Computed values

formula  symmetry  case  functional  remark  result
monoclinic Cl4 H2 Sn2  P21/c  -  HSE06+BSE  -  binding energy of the lowest Q = 0 exciton 0.976 eV; lowest dipole-allowed exciton energy 3.434 eV; refractive index at 589 nm including excitonic effects 2.118
L12 Fe3Ga  -  uniaxial strain ε = -0.75% along [111]  LDA (VWN)  -  net magnetization 1.67 μB/atom
tetragonal Ba1 Hg1 K1 Sb1  P42/mmc  -  GGA-PBEsol  doubtful  extinction coefficient k at 589 nm 3.326
tetragonal Ag1 Co2 Cu1  P4mm  -  r²SCAN  -  density of states N(E) averaged over approximately EF ± 0.2 eV 0.552 states/eV per atom; avg. Fermi velocity vF 5.160 10⁵ m/s; spin polarisation of the electronic states near the Fermi level -51.01 %; largest single-site spin moment (m_max) 1.958 Bohr magnetons; μ_orb of the most magnetic element 0.087 Bohr magnetons